Computed values

Within rev-vdW-DF2, the acac-release step SiH3OC(CH3)(CHC(CH3)(O))* ⟶ acac* + SiH3* at the Pt(111) surface (acac: acetylacetonate) (remark: this method missed its lab check; a lower, chelated state may have been missed; the path may rise further; it probably has a faster way to split; only an estimate, as no saddle converged; further bonds break past the saddle) is found to have a forward barrier Ea,fwd, referenced to the adsorbed reactant of 0.01 eV.
An O atom (bonded to 1 In, 1 Ga and 2 Zn; 3.91 Å from the defect) at an O vacancy holding one H (charge -1; as H on metal; the missing O was bonded to 2 In and 1 Ga; nearest metals In at 2.0 Å, Ga at 2.2 Å, In at 2.3 Å, In at 3.4 Å and Ga at 3.6 Å) in a-In–Ga–Zn–O with cation ratio In:Ga:Zn = 3:1:1 was studied in r2SCAN (remark: such values missed their lab check; a learned potential made the glass; metals trap two of the electrons, and in HSE06 such forms are almost never as stable as charge +1), where its ¹⁷O quadrupole coupling C_Q (eQV_zz/h) equals -2.10 MHz and its ηQ equals 0.57.
interstitial Be in amorphous W64B20N16 (geometry-optimized from the largest cavities, site average) was studied in PBEsol on r2SCAN geometries (remark: the same calculation in r2SCAN missed its lab check; a learned potential made the glass; single hops understate the barrier to diffusion), where its lowest barrier for a single hop equals 0.79 eV and its E_sol at the saddle point of the easiest hop, referenced to bulk Be equals 0.37 eV.
Within r2SCAN, K diffusing by the vacancy mechanism in WSi2 [I4/mmm] (substitutional on the Si site, paired with a Si vacancy, chemical potentials limited by the elemental phases or spontaneous vacancy formation, competing compounds neglected) (remark: this method missed its lab check; may not be converged with the cell's size; diffusion in real samples may be far faster) is found to have a diffusion activation energy at the equilibrium vacancy concentration under W-rich conditions of 1.96 eV and a diffusion activation energy at the equilibrium vacancy concentration under Si-rich conditions of 2.43 eV.
Within PBEsol, ZrSi2 [Cmcm] (C49 phase (c < a < b setting), (010)[100] shear, remaining stress components relaxed to zero) is found to have a τ_true(γ = 18.5%) of 15.8 GPa, a τ_true(γ = 19.2%) of 15.7 GPa, a τ_true(γ = 20.1%) of 15.4 GPa and a τ_true(γ = 21%) of 14.8 GPa.
Within r2SCAN, interstitial H near the interface of Si3N4 on GaN(1-100) (2.2 Å into the GaN from interface 2, bonded to 1 N at charge +1, bonded to 3 Ga at charge -1, Fermi level at the VBM of GaN, against H2 molecules) (remark: one site in one model; its rebonding leaves an atom further out short of a bond; not checked against measurements) is found to have a ΔEf, charge state +1 of -0.64 eV.
a-In-Y-O (In:Y = 5:1) containing an H_i defect (charge -1, hydroxyl O bonded to In at 2.14 and 2.28 Å and Y at 2.32 Å, next O at 2.67 Å from H) was studied in r2SCAN (remark: a learned potential made the glass; this method's wavenumbers just missed their lab check), where its O-H stretching frequency in the harmonic approximation equals 3051 cm^-1, its interatomic distance of the O–H bond equals 0.994 Å and its QB(H) equals 0.47 e.
The reaction PHC(CH3)3* → PC(CH3)3* + H* (decomposition of an adsorbed fragment; the group's H moves to a surface Ge atom that is three or more bonds from its site, and its P atom bonds to a surface Ge atom that is two bonds from its site) at the two atoms of one dimer (Ge-PHC(CH3)3 and Ge-H) on otherwise bare Si(001)-2×1 with a single-atomic-layer Ge termination (2.36 nm² surface cell) was studied in rev-vdW-DF2//r2SCAN+rVV10 (remark: not checked against measurements), where its reaction energy for forming the product at the most favourable site found equals 0.05 eV.
Within r2SCAN-D4//ωB97X-D3(BJ), the polar dissociation channel e⁻ + YCl3(THF)(g) → YCl2(THF)⁺(g) + Cl⁻(g) + e⁻ (thf: tetrahydrofuran) (remark: not checked against measurements) is found to have a minimum energy thermochemically required for the reaction at 0 K of 7.31 eV.
Intact adsorbed MeNH2 on amorphous HfO2 surface with OH at an areal density of 6.7 nm⁻² (at a coverage of 0.84/nm²) was studied in r2SCAN on r2SCAN+rVV10 geometries (remark: one small patch, and a learned potential made the glass), where its E_vac(with adsorbate) − E_vac(without adsorbate) equals -0.40 eV.
Within r2SCAN+rVV10, OH adsorbed on Si(111)-(1×1)-F with monolayer F termination of the top Si atoms (molecular adsorption, coverage 0.87 nm⁻²) (remark: an idealized termination; a bond of the surface opens) is found to have a d_min(O_ads-Si_surf) of 1.65 Å and a largest change in O-H bond length on adsorption of -0.007 Å.
C_O–Mg_Hf in HfZrO4 [Pc] (polar orthorhombic phase, alternating Hf/Zr (001) layers, charge state +1, S = 1/2, O site coordinated by 2 Hf and 1 Zr (average distance 2.11 Å), approximately C1 symmetry) was studied in DD-PBE0 on HSE06 geometries (remark: this charge is never the stable one), where its spin population summed over all C atoms equals 0.56 electrons, its spin population summed over all Hf atoms equals 0.06 electrons, its spin population summed over all Mg atoms equals 0.02 electrons, its spin population summed over all O atoms equals 0.30 electrons and its spin population summed over all Zr atoms equals 0.06 electrons.
Within rev-vdW-DF2, the reaction Si2H6* → SiH3SiH2* + H* on Ru/Si-terminated CsCl-type RuSi(110) precovered with 2.1 tmm per nm² (0.97 nm² cell, tmm: trimethylenemethane) (remark: this method missed its lab check on clean surfaces' barriers) is found to have a transition-state energy relative to the gas-phase reactant of -2.14 eV and a difference in gas-referenced transition-state energy between the covered and clean surfaces (covered − clean) of 0.18 eV.
K diffusing by the vacancy mechanism in Ni3Si [Pm-3m] (on the Ni sublattice, in a pair with one Ni vacancy) was studied in r2SCAN (remark: not checked against measurements; activation energies built on it missed their lab check), where its migration barrier in all three dimensions equals 2.52 eV and its energy of the highest solute–vacancy exchange transition state above the lowest-energy solute–vacancy pair equals 2.52 eV.
An ordered monolayer of the alkyne C6H10 (R-C≡CH → RCC* + ½ H2, R = butyl) on clean Au(111) was studied in rev-vdW-DF2 (remark: this kind of calculation missed its lab check; without the herringbone reconstruction), where its grafting density giving the lowest per-molecule energy (of 3.92, 4.58 and 5.49) equals 3.92 molecules/nm².
Within RPBE//rev-vdW-DF2, the reaction Ni(iPr-amd)2(g) + Al(CH3)3(g) + 1/2 H2(g) → NiAl(s) + 2 CH3CH(CH3)NC(CH3)NC(CH3)CH3(g) + 3 CH4(g) (iPr-amd: N,N'-diisopropylacetamidinate) (remark: this method missed its lab check, putting depositions too far uphill) is found to have a reaction energy from total electronic energies of -3.29 eV, a thermodynamic driving force as ΔG of reaction at 200 °C, each gas at 1 bar of -5.05 eV, a thermodynamic driving force as ΔG of reaction at 300 °C, each gas at 1 bar of -5.41 eV and a thermodynamic driving force as ΔG of reaction at 400 °C, each gas at 1 bar of -5.75 eV.